First-principles data

| Compound | Symmetry | Case | Method | Remark | Result |
|---|---|---|---|---|---|
| conversion of adsorbed WOF₄ and adsorbed zinc into adsorbed WOF₃ and adsorbed ZnF on W(110) | - | - | rev-vdW-DF2 | this method missed its lab check; only an estimate, as no saddle converged; the top lies below the separated reactants or products | activation energy relative to the separately adsorbed reactants -0.18 eV |
| o-hafnium oxide | Pca2₁ | Mn substitutional on Hf (Mn_Hf) | r2SCAN | this charge state isn't settled | Mn–O nearest-neighbour bond length for charge +3 1.64 Å; off-center displacement of Mn (charge state +3) 0.27 Å |
| single Cu impurity atom in a borosilicate glass of composition four B to 15 Si | - | charge state +1, averaged over cells | r2SCAN | the glass is a bond-switching model | Bader charge of copper (Cu) at the saddle point of the diffusion hop 0.75 e; transition-state total magnetic moment for migration 0 μ_B; dNN(Cu) at the migration transition state 2.05 Å; glass strain energy at the top of the migration barrier 0.55 eV |
| gas-phase dissociative ionization e⁻ + Rh(iPr-amd)(CO)2 → Rh(CO)2 + iPr-amd⁺ (rearranged) + 2 e⁻ | - | iPr-amd: N,N'-diisopropylacetamidinato | PBE0-D3(BJ)//ωB97X-D3(BJ) | not checked against measurements | thermochemical threshold at 0 K 9.47 eV |
| Zn4SeS3 | P-43m | As on Se's site, an ordered alloy | DD-RSH-CAM | a charge may not be stable; this method missed its lab check | (+2/+3) CTL above the VBM 0.22 eV; (+2/+3) CTL below the CBM 3.48 eV; (+1/+2) CTL above the VBM 0.23 eV; (+1/+2) CTL below the CBM 3.47 eV |
| gas-phase ion-pair formation e⁻ + SeMe2 → SeMe⁻ + CH3⁺ + e⁻ | - | - | PBE0-D3(BJ)//ωB97X-D3(BJ) | not checked against measurements | thermochemical threshold at 0 K 10.95 eV |
| Si in hcp Ru at the symmetric tilt grain boundary with boundary plane (112̄4) and rotation axis [11̄00] | - | solute on the Ru site 1.8 Å away from the interface plane, boundary area of 0.65 nm² per solute atom | r2SCAN | this method missed its lab check | solute segregation energy, referenced to a substitutional site in bulk Ru (negative values favour segregation) -0.10 eV |
| amorphous SiOCN with 11 at.% H (Si₄₀O₄₀N₁₈C₁₀H₁₄ model) | - | one CH4 molecule | transition-state theory on rev-vdW-DF2 on r2SCAN+rVV10 geometries | not checked against measurements; the glass is a bond-switching model; uncertain by an order of magnitude or more; a real film may be far more permeable | decadic logarithm of the gas permeability coefficient in mol/(m s Pa), low-concentration limit, 200 °C, median of 5 model cells -31.5; decadic logarithm of the gas permeability coefficient in mol/(m s Pa), low-concentration limit, 400 °C, median of 5 model cells -26.6 |
| reaction Si(CH3)3(N(C(CH3)(NCH3))(CH3))* → Si(CH3)2(N(C(CH3)(NCH3))(CH3))* + CH3* on Ir(111) | - | - | harmonic transition-state theory on RPBE//rev-vdW-DF2 | - | log10(k_rev/s⁻¹) at 300 °C, per site at unit coverages -8.5; base-10 logarithm of the reactive sticking coefficient at 300 °C -25.0 |
| low-density amorphous InGaZnO₄ (4.75 g/cm³) | - | O atom (bonded to 2 Ga and 1 Zn; 3.00 Å from the defect) at an O vacancy (charge +2; the missing O was bonded to 1 In, 1 Ga and 1 Zn; nearest metals Zn at 1.7 Å, In at 2.3 Å, Ga at 2.3 Å, Ga at 3.3 Å and Zn at 3.5 Å) | r2SCAN | not checked against measurements; a learned potential made the glass; without the cell's charged background, about 0.2 eV higher per unit of positive charge; with the core hole its sign may differ | initial-state O 1s core-level binding energy shift relative to the O average in the defect-free film 0.29 eV; change in the atom's initial-state O 1s binding energy on introducing the defect 0.03 eV |
| α-quartz silica | P3₂21 | Ga–H complex (Ga_Si–Hᵢ), net spin moment: 0 μB for charge 0, 1 μB for charge -1 | HISS | it has rearranged away from the named sites; one charge is never the lowest (negative U); such values missed their lab check | vertical excitation energy from the defect level to the CBM, initial charge state -1 3.80 eV; Eem for hole capture at q = -1 (vertical, if radiative) 5.17 eV |
| the reaction CH2C* → CH2* + C* on Si-terminated HfSi(210) (axes b < c < a) | - | - | RPBE//rev-vdW-DF2 | not checked against measurements; the surface itself rearranges | reaction energy with each species adsorbed separately 1.10 eV |